Task: estimate the GGA-PBEsol result for the (112̄0) face of MoRuGe in P6̄m2 (8.4 Å thick).
Answer: surface formation energy 2.49 J/m²

Q: What does r²SCAN give for the (101̄0) face of Mg₂RhSi in P6₃/mmc (10.8 Å thick)?
A: The surface formation energy is 1.72 J/m².